Formula  System  Functional  Remark  ¹⁷O quadrupolar coupling constant C_Q [MHz]
InGaZnO4 with an amorphous structure  O atom (bonded to 1 In, 1 Ga and 2 Zn; to 1 In, 1 Ga and 1 Zn without the defect; 3.92 Å from the defect) at interstitial H (charge +1; as a hydroxyl; nearest metals Zn at 2.2 Å, In at 2.6 Å, Ga at 2.7 Å, In at 2.8 Å and Ga at 2.9 Å)  LAK on r2SCAN geometries  such values missed their lab check; a learned potential made the glass  2.81